According to r²SCAN+D3(BJ), AlPS4 (space group I222) (+1.6% biaxial strain in the (001) plane) has a unit cell dimension a of 5.700 angstrom, a b of 5.723 angstrom, a unit cell dimension c of 8.998 angstrom, a ρ of 2.107 g/cm³, an avg. NN distance r$_{NN}$ of 2.087 angstrom and a minimum first-shell coordination distance d$_{min}$ of S of 2.053 angstrom. According to PBE, BaSrRu$_{2}$O$_{6}$ (space group No. 123) (-4.5% biaxial strain in the (001) plane) (remark: doubtful) has a net magnetization of 0.16 μB/atom. According to PBEsol, In$_{3}$GaO$_{6}$ (space group No. 146) (-1.5% biaxial strain in the (0001) plane) has a mean atomic volume of 11.7 Å3/atom. At the LDA level, InGaAl2O6 (space group R3) (at 7.5 GPa) shows an electron effective mass m* of 0.32 m_0. According to PBE, Sr$_{2}$ZrO$_{4}$ (space group No. 55) (+0.5% biaxial strain in the (010) plane) has a unit cell dimension a of 6.120 angstrom, a b of 10.30 angstrom, a unit cell dimension c of 3.421 angstrom, a ρ of 5.090 g/cm³, an avg. NN distance r$_{NN}$ of 2.238 angstrom and a minimum first-shell coordination distance d$_{min}$ of Sr of 2.510 angstrom. According to r2SCAN, ScIrSb (space group No. 189) has a softest optical mode frequency at q = 0 (negative if unstable) of -56.76 cm-1. At the PBEsol level, GeSi$_{4}$ (space group No. 160) shows a unit cell dimension a of 3.873 angstrom, a unit cell dimension c of 47.41 angstrom, a ρ of 2.993 g/cm³, an avg. NN distance r$_{NN}$ of 2.362 angstrom, a minimum first-shell coordination distance d$_{min}$ of Si of 2.349 angstrom and a longest Si bond length in the first coordination shell of 2.402 angstrom. According to AM05, TaSbO5 (space group I4mm) has a computed lowest direct band-gap energy E$_{dir}$ of 2.003 eV. According to PBEsol, a 2D slab of MoSe$_{2}$ (on the lattice of MoS2) has an avg. NN distance r$_{NN}$ of 2.495 angstrom, a thickness t measured between outermost atomic centres of 3.430 angstrom and a ⟨d$_{NN}$⟩ (Se site, 3-fold coordination) of 2.495 angstrom. According to r2SCAN, ZrCo6Ge3Si3 (space group P-6m2) (+1.6% uniaxial strain along [1-100]) has an average transverse strain of -0.313 %. At the LDA level, TiAs (space group No. 225) shows a compression modulus of 136 GPa. At the r2SCAN level, Li$_{4}$MoFe$_{3}$P$_{4}$ (space group No. 38) (remark: doubtful) shows an electronic DOS in a window of about ±0.4 eV centered on the Fermi energy of 0.354 states/eV per atom, a spin polarization around the Fermi energy of -3.30 % and a maximum atom-resolved spin moment of 2.088 μB. At the PBEsol level, TiSi$_{2}$C$_{2}$Sn (space group No. 156) shows a unit cell dimension a of 3.092 angstrom, a unit cell dimension c of 10.26 angstrom, a ρ of 4.824 g/cm³ and an avg. NN distance r$_{NN}$ of 2.067 angstrom. At the HSEsol level, a 2D slab of InScS$_{3}$ shows a computed bandgap of 2.93 eV. According to r2SCAN, HfZrN (space group No. 6) (-1.5% biaxial strain in the (001) plane) has an electronic DOS in a window of about ±0.4 eV centered on the Fermi energy of 0.409 states/eV per atom, an energy relative to the unstrained structure of 5.917 meV atom⁻¹ and an average of the two in-plane principal stresses (tension taken as positive) of -4.248 GPa. At the optB86b-vdW level, In$_{2}$GaPSb$_{2}$ (space group No. 119) (remark: without LO-TO splitting) shows a highest phonon wavenumber at q = 0 (without LO–TO splitting) of 278 cm-1. At the PBE level, MgZnSiGeO$_{6}$ (space group No. 146) (-1.5% biaxial strain in the (0001) plane) shows a mean atomic volume of 9.5 Å3/atom. At the PBEsol level, Ir$_{2}$NiCoAl$_{8}$ (space group No. 21) shows a ρ of 6.653 g/cm³, an avg. NN distance r$_{NN}$ of 2.507 angstrom, a unit cell dimension a of 5.192 angstrom, a b of 8.307 angstrom, a unit cell dimension c of 8.309 angstrom and a ⟨d$_{NN}$⟩ (Co site, 10-fold coordination) of 2.522 angstrom. According to LDA, PdCo$_{2}$Si$_{3}$ (space group No. 99) has a maximum atom-resolved spin moment of 0.164 μB. According to r²SCAN+D4, eta2-AlCu (+3% biaxial strain in the (001) plane) has a computed bandgap of 0.00 eV. In the lab, unstrained AlCu (C2/m) shows a band gap of 0 eV (metallic, no gap). According to PBE, Sn$_{2}$PbSi (space group No. 25) has a ρ of 5.850 g/cm³, an avg. NN distance r$_{NN}$ of 2.741 angstrom, a unit cell dimension a of 4.509 angstrom, a b of 4.569 angstrom, a unit cell dimension c of 6.512 angstrom and a ⟨d$_{NN}$⟩ (Pb site, 4-fold coordination) of 2.825 angstrom. At the PBEsol level, Zr3Mo3GaSn (space group R3) shows a mean atomic volume of 17.9 Å3/atom. According to PBEsol, CoCuGe$_{2}$ (space group No. 58) has a formation energy per atom of -0.10 eV atom⁻¹. According to optB88-vdW, h-BN (space group No. 194) (-3% biaxial strain in the (0001) plane, other dimensions held) has an energy relative to the unstrained structure of 59.11 meV atom⁻¹ and an average of the two in-plane principal stresses (tension taken as positive) of -37.23 GPa.